Computed values

The band of the Si-O stretch of OH bonded to Si (mixed with the motion of the slab's own bonds; bend of OH bonded to Si; the higher in wavenumber of 2 such; 4 modes per cell) at the reacting site before the step Ga-O-H* + HfCl4 → Ga-O-HfCl3* + HCl (earlier: GaMe3 binds at O-H and loses Me as CH4, then H2O replaces the grafted group's Me with OH, releasing CH4 (twice)) on α-cristobalite SiO2(101) with 4.9 single silanols per nm² (1.6 nm² cell) was studied in r2SCAN+rVV10 (remark: not checked against measurements), where its infrared intensity (per cell, field normal to the surface) equals 55 km/mol.